ωB97M-V//ωB97X-D3(BJ) gives gaseous PtMe(cod) (name: (1,5-cyclooctadiene)(methyl)platinum) a Pt 5d contribution to the orbital occupied by the extra electron in the rearranged anion of 47 %, a Pt 6s contribution to the orbital occupied by the extra electron in the rearranged anion of 36 %, a C 2p contribution to the orbital occupied by the extra electron in the rearranged anion of 15 % and a root-mean-square (RMS) radius of the attached electron's orbital in the structurally rearranged anion of 1.7 Å.